NiCl$_{2}$* on Ni/Si-terminated NiSi(111)
functional: rev-vdW-DF2
shortest bond from adsorbate Ni to surface Si: 2.27 Å
shortest bond from adsorbate Ni to surface Ni: 2.55 Å
shortest bond from adsorbate Cl to surface Ni: 2.38 Å
shortest bond from adsorbate Cl to surface Si: 2.16 Å
longest Ni-Cl bond length within the adsorbate: 2.45 Å

Ni(CH2CCH2)Cp adsorbed on Si-terminated NiSi2(111)
functional: rev-vdW-DF2
shortest bond from adsorbate Ni to surface Si: 2.35 Å
shortest bond from adsorbate Ni to surface Ni: 2.54 Å
shortest bond from adsorbate C to surface Si: 1.93 Å
longest Ni-C bond length within the adsorbate: 2.22 Å
longest C-C bond length within the adsorbate: 1.51 Å